DFT results

With rev-vdW-DF2, we obtain for HCHO* → HCO* + H* on Mo(110) already carrying 12.5 × 10¹⁴ CO/cm² (1.12 nm² cell) (remark: this method missed its lab check on clean surfaces' barriers; the barrier may be too high, as the path starts above the reactants' lowest state; any barrier to entering the layer is left out) a transition-state energy relative to the gas-phase reactant of -0.43 eV.
With RPBE//rev-vdW-DF2, we obtain for the reaction SiH(CH3)3* → SiH(CH3)2* + CH3* on Ir(111) precovered with 7.8 CH3 per nm² (1.03 nm² cell) (remark: only an estimate, as no saddle converged) a transition-state energy relative to the gas-phase reactant of 3.86 eV and a ΔE_TS relative to the clean surface (gas-phase reference for both) of 2.15 eV.
With r2SCAN+rVV10//rev-vdW-DF2, we obtain for the reaction Rh(C2H4)2(Cp)* → Rh(cyclo[CCHCHCHCH])(C2H4)2* + H* on Rh(211) precovered with 7.3 CO per nm² (1.78 nm² cell) (remark: the same calculation in rev-vdW-DF2 missed its lab check on clean surfaces' barriers; the slab's lower magnetic state isn't used) a transition-state energy relative to the gas-phase reactant of -1.73 eV.
Calculations on the reaction CH3CH2OH* → CH3CHOH* + H* on Ru(0001) precovered with 11.8 F per nm² (1.02 nm² cell) with rev-vdW-DF2 (remark: this method missed its lab check on clean surfaces' barriers; any barrier to entering the layer is left out) yield a transition-state energy relative to the gas-phase reactant of 0.23 eV.